Simulation summary

ZnMe2 adsorbed on Si(100)-(2×1), with one H on each dimer atom, coverage 0.85 per nm², reacted: split into ZnCH3 (on Si) and CH3 (on Si), 1 Zn-C bond opened by rev-vdW-DF2//r2SCAN+rVV10 (remark: not checked against measurements; other products may be lower) -> energy of reactive adsorption from the gas phase, negative for exothermic adsorption -0.52 eV
CH3N* → CH2N* + H* step on the Si-terminated PtSi(011) slab (axes b < a < c) by RPBE//rev-vdW-DF2 (remark: the surface itself rearranges) -> reaction barrier measured from the adsorbed reactant 0.54 eV
ZnO (P63mc) with I on 6.25% of the O sites (2.6×10²¹ cm⁻³), periodic array of neutral dopants, at the undoped r2SCAN lattice, no spin-orbit coupling by LAK on r2SCAN geometries (remark: not checked against measurements) -> retained spectral weight (unfolded band, Fermi surface) 69 %, I-projected weight of the band at EF 1.7 %, Fermi-surface band character from the original atom on the dopant site, before substitution 3.5 %
MoOCl4 on θ = 0.25 ML O (hcp hollows, 2×2) on Ru(0001), 0.99 intact molecules per nm² by r2SCAN+rVV10 (remark: at best metastable, as a reacted form is lower in r2SCAN+rVV10) -> length of the shortest adsorbate-to-surface Cl-Ru bond 2.44 Å, length of the shortest adsorbate-to-surface O-Ru bond 2.13 Å, length of the shortest adsorbate-to-surface Mo-O bond 2.06 Å, largest Mo-Cl bond length change, adsorbed minus free molecule 0.363 Å, largest Mo-O bond length change, adsorbed minus free molecule 0.090 Å
random hcp Ru0.917Al0.083 alloy by DFT (r2SCAN) (remark: this method probably overstates the magnetism) -> unit cell parameter a 2.701 Å, lattice constant c 4.288 Å, mean Al-Al bond length 2.735 Å, mean Al-Ru bond length 2.688 Å, mean Ru-Ru bond length 2.674 Å
wurtzite Zn0.67Mg0.33O with Ce on 2.08% of the cation sites and compensating vacancies on 2.08% of the cation sites, stress-free, one quasi-random Zn30Mg16CeO48 cell by r2SCAN+rVV10 -> average Born effective charge of O perpendicular to the c axis -1.99 e, average cc component of the Born effective charge tensor of O -2.06 e
the gas-phase dissociation Ru(allyl)2(cod) → Ru(allyl)(cod) + allyl, cod: 1,5-cyclooctadiene by ωB97M-V//ωB97X-D3(BJ) (remark: not checked against measurements) -> BDE(0 K) 2.46 eV
amorphous InGaZnO_x (In/Ga/Zn molar ratio 2/2/1), O atom (bonded to 2 In, 1 Ga and 1 Zn at 1.86 to 2.26 Å), sample 5, generated by quenching, no defect introduced by DFT (r2SCAN) (remark: such values missed their lab check; a learned potential made the glass) -> ¹⁷O C_Q -4.66 MHz, quadrupolar asymmetry parameter ηQ 0.32
wurtzite Al0.83Sc0.17N with La on 8.33% of the cation sites, stress-free, one quasi-random Al36Sc8La4N48 cell by DFT (r2SCAN) (remark: the same calculation in r2SCAN+rVV10 missed its lab check) -> square of the thickness-mode electromechanical coupling factor kt 11.5 %
InGaZnO4 quenched into the amorphous state at 270 K ps⁻¹, O atom (bonded to 2 Ga and 2 Zn; 2.61 Å from the defect) at an O vacancy (charge 0; the missing O was bonded to 1 In, 2 Ga and 1 Zn; nearest metals In at 1.2 Å, Ga at 1.7 Å, Ga at 2.3 Å, Zn at 2.6 Å and In at 3.6 Å) by DFT (r2SCAN) (remark: such values missed their lab check; a learned potential made the glass) -> ¹⁷O C_Q 3.36 MHz, quadrupolar asymmetry parameter ηQ 0.33
gas-phase reaction Al(CH3)3 + Si(OH)(OSiH3)3 → Al(CH3)2(OH) + Si(CH3)(OSiH3)3, second reactant: a molecular model of a lone silanol; surface modeled: silica by ωB97X-D3(BJ) -> entropy of the singlet transition state relative to the separated reactants at 298 K and 1 bar -224.6 J/(mol K), ZPE correction to the singlet barrier height measured from the isolated reactants 11.8 kJ mol⁻¹
GaP, S atom occupying a P lattice site, q = +1, defect density 1×10²⁰ cm⁻³, without phonon-carrier scattering by HSE06 (partly with r2SCAN force constants) + T-matrix and Boltzmann transport (remark: the same calculation in r2SCAN missed its lab check on dopants that give free carriers; the defect's scattering is probably a little low) -> relative reduction in κph (300 K) 23 %, Δ(1/κ) at 300 K 2.7 m K/kW